{"formula": "Mg on an interfacial Si site (coincidence interface, Si-terminated CoSi2(111) / Ta-terminated WC-type TaN(0001))", "case": "solute on the most open Si site, one per 0.86 nm², 7:12 cell match, 10.9° rotation, TaN strain -2.2% and -2.2%", "xc": "DFT (r2SCAN)", "remark": "not checked against measurements; an idealized interface, with no sites tried inside the TaN", "segregation energy from a substitutional site in bulk CoSi2 (negative if bound) [eV]": 0.93}
{"formula": "Cu in place of Si at the coincident-lattice interface between the Si-terminated (111) face of CoSi2 and the N-terminated (000-1) face of wurtzite AlN", "case": "substituting on the most compressed Si site, one solute atom per 1.10 nm², matched at 9:13 surface cells, rotated by 13.9°, AlN strained by 0.7% and 0.7%", "xc": "DFT (r2SCAN)", "remark": "not checked against measurements; an idealized interface, with no sites tried inside the AlN", "segregation energy from a substitutional site in bulk CoSi2 (negative if bound) [eV]": -0.02}